Computed values

Crystal & Symmetry & System & Method & Remark & Result \\
\hline
free-standing HfO$_2$ slab (parent phase: monoclinic P21/c, orientation: (100), cation layers: 6) & - & NH substituted for O on both faces, 2 per face per 27 Å² cell & HSE06 on r2SCAN+rVV10 geometries & not checked against measurements; sensitive to the arrangement of H; the k-mesh can miss a band edge & ionisation energy (mean of both faces) 6.38 eV; electron affinity (mean of both faces) 1.49 eV; computed band gap (counting any surface states) 4.89 eV \\
S substituting for Si at the metastable form of the coincidence interface of C54 TiSi2(001) with N-terminated wurtzite AlN(000-1) & - & one solute per 0.79 nm² of interface, 4:9 surface-cell match, rotation angle 0.1°, AlN under 2.5% and 1.9% in-plane strain, a shortest, c longest & DFT-PBEsol & the same calculation in r2SCAN missed its lab check; an idealized interface, with no sites tried inside the AlN; the clean interface may be only metastable; the conductor would break within itself first & Rice-Wang change in the work of separation per solute atom (negative if embrittling) (solute on the TiSi2 fracture surface) -1.57 eV \\
P substituting for Co at the Σ5 (310)[001] symmetric tilt grain boundary in fluorite CoSi2 & - & 1.12 solute atoms per nm² & LAK + Landauer transport & the same calculation in r2SCAN missed its lab check on pure metals' clean boundaries; a lower structure may exist; may not be converged & specific resistance added to the clean boundary's 0.35 fΩ m²; specific resistance 2.83 fΩ m²; mean electron reflection probability 69.0 %; Landauer conductance per area 0.2441 ×10¹⁵ S/m² \\
Mn-on-Ni substitutional defect at a CsCl-type NiAl Σ5 (310)[001] symmetric tilt CSL boundary & - & number of solute atoms per unit GB area = 1.29 nm⁻² & LDA + Landauer transport & the same calculation in r2SCAN missed its lab check on pure metals' clean boundaries; what a magnetic solute adds depends strongly on the functional; may not be converged & specific resistance of one spin channel alone (spin up) 1.09 fΩ m²; specific resistance of one spin channel alone (spin down) 1.89 fΩ m² \\
the reaction CH3N(C)CHCN(CH)CH3* + O* → CH3N(C)CHCN(C)CH3* + OH* on Co(0001) & - & - & harmonic transition-state theory on RPBE//rev-vdW-DF2 & - & log10 of the forward rate constant in s⁻¹ (200 °C, per site at unit coverages) 1.2; log10 of the forward rate constant in s⁻¹ (300 °C, per site at unit coverages) 3.3; log10 of the forward rate constant in s⁻¹ (400 °C, per site at unit coverages) 4.7; log10 of the backward rate constant in s⁻¹ (300 °C, per site at unit coverages) 2.4 \\
the gas-phase dissociative ionization e⁻ + La(SH) → La⁺ + SH + 2 e⁻ & - & - & CCSD(T)//ωB97X-D3(BJ) & not checked against measurements; an atom's spin-orbit lowering may be too small & thermochemical threshold energy at 0 K 9.41 eV \\
alpha-Al2O3 & R-3c & P on O's site, charge +5, P relaxed off the site, like an interstitial beside a vacancy, no free-carrier scattering, averaged over directions & r2SCAN + T-matrix and Boltzmann transport & this method missed its lab check on dopants that give free carriers; the defect's scattering is probably a little low & threshold defect concentration (lowering the lattice thermal conductivity at 300 K by 10%) 1.2e+19 cm⁻³; threshold defect concentration (lowering the lattice thermal conductivity at 300 K by 50%) 1.8e+20 cm⁻³ \\
Al(CH3CH(CH3)O)I adsorbed on Al-terminated γ-TiAl(110) & - & - & RPBE//rev-vdW-DF2 & the same calculation in rev-vdW-DF2 missed its lab check & formation energy (against Al(s), CH4(g), H2O(g), HI(g) and H2(g)) -0.20 eV \\
reaction Ta(HN(CH3)2)(N(CH3)2)2(NH2)* → Ta(N(CH3)2)2(NH2)* + HN(CH3)2* on N-terminated ε-TaN(10-11) & - & - & rev-vdW-DF2 & - & Ta-N distance in the transition state (breaking bond) 3.25 Å; magnitude of the transition state's imaginary frequency (rigid slab) 59 cm-1; net Bader charge on the adsorbate in the transition state -0.37 e; zero-point correction to the forward barrier -0.08 eV \\
elementary step C$_2$H$_5$* → C$_2$H$_4$* + H* on the Si-terminated (011) surface of IrSi (axes b < a < c) & - & - & harmonic transition-state theory on optB88-vdW//rev-vdW-DF2 & the same calculation in rev-vdW-DF2 missed its lab check on barriers & log10 of the forward rate constant in s⁻¹ (200 °C) -0.4; log10 of the forward rate constant in s⁻¹ (300 °C) 2.0; log10 of the forward rate constant in s⁻¹ (400 °C) 3.6; log10 of the backward rate constant in s⁻¹ (300 °C, per site at unit coverages) 7.2 \\
P42/nmc tetragonal Hf$_{0.5}$Zr$_{0.5}$O$_2$:(Ta,N), Ta on 6.25% of cation sites, N on 3.12% of anion sites & - & stress-free, Hf$_{15}$Zr$_{15}$Ta$_2$O$_{62}$N$_2$ SQS supercell, one configuration & DFT-HSE06 & the same calculation in r2SCAN+rVV10 missed its lab check; the tetragonal cell is distorted, and is tetragonal only on average; the cell is held, and may deform if free; functionals disagree widely & mean static permittivity (at fixed strain) 35.4; lowest principal static permittivity (at fixed strain) 19.5; middle principal static permittivity (at fixed strain) 38.5; highest principal static permittivity (at fixed strain) 48.2 \\
alpha-cristobalite SiO$_2$ (101) surface, single silanol coverage 4.9 /nm² & - & reaction O-H* + Si(nPr)(OMe)3 → O-Si(OMe)3* + C3H8 (first ligand exchange), slab model with a 1.63 nm² lateral cell & transition-state theory on ωB97M-V//r2SCAN+rVV10 with a CCSD(T) cluster correction & r2SCAN+rVV10 missed its lab check on barriers; a higher saddle may lie on the way & log10 of the rate constant of crossing the barrier in s⁻¹ (from the adsorbed state, 100 °C) -17.2; log10 of the rate constant of crossing the barrier in s⁻¹ (from the adsorbed state, 200 °C) -11.0; log10 of the rate constant of crossing the barrier in s⁻¹ (from the adsorbed state, 300 °C) -7.0; log10 of the rate constant of crossing the barrier in s⁻¹ (from the adsorbed state, 400 °C) -4.1 \\
bare Ru(0001) & - & ordered monolayer of the sulfonic acid C12H26O3S (R-SO3H → RSO3* + ½ H2, R = dodecyl), 4.54 molecules per nm², 2 per cell & r2SCAN+rVV10 on rev-vdW-DF2 geometries & not checked against measurements & reaction energy per molecule (from the uncoated surface and the gas, negative if favourable) -3.12 eV; work function of the uncoated surface 5.16 eV \\
process CH$_3$C(O)OOH + Si(OH)(CH$_3$)(SiH$_3$)$_2$ → CH$_3$COOH + Si(OH)(CH$_3$)(SiH$_3$)(OSiH$_3$) in the aqueous phase & - & undissociated solutes at 1 mol L⁻¹ in pure water, no explicit solvent molecules & ωB97M-V/C-PCM//B3LYP-D4 & checked against only a few measurements & Gibbs energy of reaction at 25 °C -538.4 kJ/mol \\
an interstitial O2 molecule in amorphous In-Ga-Zn oxide (In:Ga:Zn = 1:3:6) & - & mean over sites beside voids & DFT-HSE06 & a learned potential made the glass; not checked against measurements, and a related check on crystals missed & effective correlation energy U 0.05 eV \\
InGaZnO$_4$ (amorphous) & - & O atom (bonded to 1 In, 1 Ga and 2 Zn; to 1 Ga and 2 Zn without the defect; 3.81 Å from the defect) at interstitial H (charge -1; as a hydroxyl; nearest metals Zn at 2.2 Å, Ga at 2.4 Å, Ga at 2.6 Å, In at 2.7 Å and Ga at 3.1 Å) & DFT-r2SCAN & not checked against measurements; a learned potential made the glass; the structure isn't a minimum in HSE06; metals trap two of the electrons, and in HSE06 such forms are almost never as stable as charge +1; includes a lasting rearrangement of the glass; without the cell's charged background, about 0.2 eV higher per unit of positive charge; with the core hole its sign may differ & initial-state O 1s binding-energy shift (relative to its element's mean in the defect-free film) 0.14 eV; initial-state O 1s binding-energy shift (relative to the same atom without the defect) 0.72 eV \\
gas-phase dissociative ionization e⁻ + i-Si4H10 → SiH(SiH3)2 + SiH3⁺ + 2 e⁻ & - & - & r2SCAN-D4//ωB97X-D3(BJ) & not checked against measurements & thermochemical threshold energy at 0 K 11.26 eV \\
CuAl2 & I4/mcm & N-N pair (interstitial N), θ phase structure, 96-site supercell & DFT-r2SCAN & not checked against measurements; may not be converged with the k-mesh & binding energy (of the most stable configuration found, positive if they attract) -0.038 eV \\
Sc-W co-doped m-HfO$_2$ (P21/c), 6.25 cat% Sc and 3.12 cat% W & - & stress-free, Hf$_{29}$Sc$_2$WO$_{64}$ SQS supercell, one configuration & DFT-PBEsol & - & mean static permittivity (at fixed strain) 18.8; lowest principal static permittivity (at fixed strain) 15.3; middle principal static permittivity (at fixed strain) 19.5; highest principal static permittivity (at fixed strain) 21.7 \\
gaseous RuOCl2⁺ & - & doublet, cation of: dichlorooxoruthenium & PBE0-D3(BJ)//ωB97X-D3(BJ) & - & electronic energy of the quartet relative to the doublet 0.12 eV \\
solid Cu(C9H13N2)2 (C9H13N2 has SMILES C(=C1CCC[N-]1)C1=NCCC1) & - & molecular crystal, sp. gr. C2/c, Z(primitive) = 4 & rev-vdW-DF2 & - & mean Cu-N bond length 1.965 Å; shortest intermolecular C-H contact 2.47 Å; shortest intermolecular H-H contact 2.00 Å; shortest intermolecular N-H contact 2.64 Å; shortest intermolecular Cu-C contact 4.35 Å \\
gaseous SnCl(NMe2)⁻ & - & doublet, anion of: chloro(dimethylamido)tin & ωB97X-D3(BJ) & - & Sn-Cl distance 2.542 Å; Sn-N distance 2.107 Å; Cl-Sn-N angle 94 degrees \\
H-terminated Si(111) (one H per surface Si atom) & - & etch step (*Si)SiHCl2 + H2O(g) → *SiH + SiHCl2(OH)(g) (H2O breaking the last Si-Si back bond), simulation box with 1.15 nm² in-plane area & HSE06-D3(BJ)//r2SCAN+rVV10 & its k-points omit Γ, so the gap may be too wide & lowest unoccupied level of the slab (after the step, with any gaseous product gone, relative to vacuum) -3.42 eV \\
gaseous SnMe3(CF3) & - & name: trimethyl(trifluoromethyl)tin & PBE0-D3(BJ)//ωB97X-D3(BJ) & not checked against measurements; the ion is at best metastable & anion vertical detachment energy 1.55 eV \\
wurtzite AlN co-doped with Ca (16.7% of cation sites) and Si (16.7% of cation sites) & - & (0001)-oriented film at +1% biaxial strain, single Al$_{32}$Ca$_8$Si$_8$N$_{48}$ special quasirandom structure, monodomain & DFT-r2SCAN & the same calculation in r2SCAN+rVV10 missed its lab check & piezoelectric constant d33,f of a clamped film (along its normal) 4.08 pm/V \\
antipolar orthorhombic (Pbca) HfO2 with Ce on 12.5% of the cation sites, with the dopants clustered on neighbouring sites & - & supercell of Hf$_{28}$Ce$_4$O$_{64}$, σ$_{ij}$ = 0 for all components & DFT-r2SCAN & not checked against measurements & energy relative to the polar Pca21 phase -10.0 meV per formula unit \\
the aqueous oxidation of the Ge-Ge bond of GeH2(OH)-GeH3 (a cluster model of germanium) by H2O2 & - & 3 further explicit waters, etchant at 1 mol/L, an alternative to the lowest path found, one-step oxidation & ωB97M-V/C-PCM//B3LYP-D4 & this method missed its lab check; probably too high, as this functional overestimates saddles with a long O-O bond; ωB97M-V's barriers for Ge and SiGe are far above those from measured etch rates & Gibbs energy barrier at 25 °C (largest rise from the reactants or any minimum reached first) 166.9 kJ/mol \\
carbon-doped oxide (SiCOH) with one CH3 per Si (amorphous Si$_{22}$C$_{22}$O$_{33}$H$_{66}$ model) & - & one CH4 molecule, guest in the most stable position of one cell, its centre 2.07 Å from the nearest atom of the empty glass, nearest guest–host pair H–H at 2.50 Å & r2SCAN+rVV10 & not checked against measurements; the glass is a bond-switching model & solution energy (from the free gas, negative if bound) -0.24 eV; zero-point correction to the solution energy 0.04 eV \\
N on O's site in amorphous In-Ga-Zn oxide (In:Ga:Zn = 1:1:2) & - & charge -1, as a nitride ion, with N bonded to Zn at 1.93 Å, Zn at 1.99 Å, In at 2.08 Å, In at 2.13 Å & DFT-r2SCAN & a learned potential made the glass & highest harmonic wavenumber of the defect's atoms, with the host held 630 cm-1; Bader charge of that N -1.52 e \\
S substituting for Ni at the coincidence interface of Pnma NiSi(010) with Ta-terminated WC-type TaN(0001) & - & 1 solute per 1.42 nm², 5:19 surface unit cell match, twist angle 7.4°, TaN strain 3.5% and -3% & DFT-PBEsol & the same calculation in r2SCAN missed its lab check; an idealized interface, with no sites tried inside the TaN; the conductor would break within itself first & Rice-Wang change in the work of separation per solute atom (negative if embrittling) (solute on the NiSi fracture surface) -2.17 eV \\
gaseous Te(iPr)2 & - & name: diisopropyltellurium & ωB97M-V without VV10//ωB97X-D3(BJ) & - & dipole moment 1.52 D \\
amorphous ZrSiO4 & - & reaction Si-O + H2O → Si-OH + H-O of one molecule with one Si-O bond, at one 1.67 Å bond picked as typical, with the attacked Si bonded to 4 O, and the leaving O to 1 Si and 2 Zr at angles of 126° and 129° to the bond & transition-state theory on r2SCAN+rVV10 & not checked against measurements; a learned potential made the glass; other bonds change too; includes the molecule's move from another atom, where it may react more easily; the attacked bond doesn't fully break; no tunnelling or back reaction & log10 of the prefactor in s⁻¹ (including the zero-point term, 25 °C) 15.2; log10 of the prefactor in s⁻¹ (including the zero-point term, 400 °C) 14.2; log10 of the prefactor in s⁻¹ (including the zero-point term, 900 °C) 14.0 \\